## Si vacancy with added H near the interface of SiO2 on Si0.75Ge0.25(001) strained to Si, d_int = 3.5 Å (in Si0.75Ge0.25, from interface #1)
r2SCAN results
remark: one site in one model; a nearby site is lower; a lower state of another sort isn't counted; includes a wider rearrangement of the stack; the defect moves or rebonds away from this site; not checked against measurements
reaction energy ΔE of passivation by atom exchange with H2 molecules, for a Fermi level in the middle of the Si0.75Ge0.25 band gap (ΔE < 0 if exothermic): -1.24 eV